Simulation summary

We ran rev-vdW-DF2 on the reaction Rh(acac)(cod)* → Rh(cyclo[CH2CH2CHCHCH2CHCHCH])(acac)* + H* on Rh(111) (acac: acetylacetonate, cod: 1,5-cyclooctadiene) (remark: this method missed its lab check) and found that its energy barrier for the surface reaction from the adsorbed initial state is 0.74 eV and its transition-state energy referenced to the vapor-phase reactant is -1.95 eV.
We ran r2SCAN-D4//ωB97X-D3(BJ) on the gas-phase dissociative ionization e⁻ + Hf(NMe2)4 → Hf(NMe2)3 + NMe2⁺ + 2 e⁻ (remark: not checked against measurements; a ground state's spin is unsure; the ion is taken intact, though it has a lower isomer) and found that its thermodynamic energy threshold E_thr at 0 K is 12.45 eV.
When a Br-on-O substitution in m-hafnium oxide (on the O site with 3 Hf neighbours at a mean 2.08 Å, net spin 0 μB at charge +1 and 1 μB at charge 0) is calculated with r2SCAN (remark: from an extrapolated curve; such barriers missed their lab check, and real ones can be far lower), the classical thermal barrier for electron capture from the 1D configuration-coordinate model, starting charge state +1 is 0.07 eV and the activation barrier for capture of an electron at charge +1, Marcus model is 0.09 eV.
When an O vacancy near the interface of amorphous Al2O3 on amorphous In3GaZn2O8 (6.6 Å into the amorphous In3GaZn2O8 from interface 2, total charge +1, reaction: H in the O vacancy → the vacancy + H on a nearby anion) is calculated with HSE06 + transition-state theory with a kT/h prefactor (remark: one path at one site in one model; not checked against measurements), the lg(k_f/s⁻¹), ZPE-corrected, at 125 °C is 2.9 and the lg(k_f/s⁻¹), ZPE-corrected, at 400 °C is 7.2.
We ran rev-vdW-DF2 on Ru(chd)(CO)2 adsorbed on Ru/Si-terminated CsCl-type RuSi(110) (chd: 1,3-cyclohexadiene) and found that its net QTAIM charge on the adsorbate is -0.38 e, its ΔΦ (after minus before adsorption) at one adsorbate per 1.7 nm² is -0.46 eV and its highest harmonic vibrational frequency of the adsorbate is 3107 cm⁻¹.
We ran HSE06 on Pt on C's site in 4H-SiC (space group P63mc) (on the 2a site with 4 Si neighbours at a mean 1.89 Å) and found that its highest stable charge state is 2 e.
We ran PBEsol + transition-state theory with r2SCAN vibrations on dinickel silicide (Ni₂Si) (space group Pnma) (stoichiometric crystal) (remark: the same calculation in r2SCAN missed its lab check on diffusion in compounds; a lower path may exist) and found that its activation energy for net-transport (non-tracer) diffusion of whole formula units along the a axis at 300 °C is 2.93 eV, its common logarithm of the a-axis net-transport diffusivity (not the tracer value) of whole formula units in cm²/s at 100 °C is -41.3, its common logarithm of the a-axis net-transport diffusivity (not the tracer value) of whole formula units in cm²/s at 300 °C is -27.5 and its common logarithm of the a-axis net-transport diffusivity (not the tracer value) of whole formula units in cm²/s at 400 °C is -23.6.
We ran r2SCAN+rVV10 on (Y, Ta) co-doped monoclinic ZrO₂ (P21/c) with 6.25% Y and 6.25% Ta on the cation sites (clamped to the polar phase's (001) plane at -2% biaxial strain, in its own lowest orientation, one quasi-random Zr28Y2Ta2O64 cell) (remark: not checked against measurements) and found that its ⟨ε^S⟩, static relative permittivity is 19.1, its static κ normal to the film at fixed strain, long axis out-of-plane, 2-fold axis in-plane is 16.1, its direction-averaged optical permittivity is 4.91, its lowest principal static κ at fixed strain is 15.9, its intermediate principal value of the clamped static dielectric tensor is 20.2 and its ε_max^S (static, largest principal value) is 21.1.